Simulation summary

* PbPa2F11 (Ibam): r2SCAN n(Pa 5f) per atom summed over filled states 1.5, Pa 5f-band center vs. EF (occupied states) -4.25 eV, n(F 2p) per atom summed over filled states 5.4, F 2p-band center vs. EF (occupied states) -6.15 eV
* GaCu₂Ca₅ (I4/mcm, tetragonal): r2SCAN bulk modulus 34 GPa